Computed values

amorphous InGaZnO4 (cooled at 3 K/ps), O atom (bonded to 2 In and 1 Ga; to 3 In and 1 Ga without the defect; 1.84 Å from the defect) at interstitial H (charge -1; as a hydroxyl; nearest metals In at 2.5 Å, Zn at 2.6 Å, In at 2.6 Å, Ga at 2.8 Å and Zn at 2.8 Å) by HSE06 on r2SCAN geometries (remark: such values missed their lab check; a learned potential made the glass; it may ionize in a larger cell; metals trap two of the electrons, and in HSE06 such forms are almost never as stable as charge +1) => ¹⁷O quadrupole coupling C_Q (eQV_zz/h) 3.19 MHz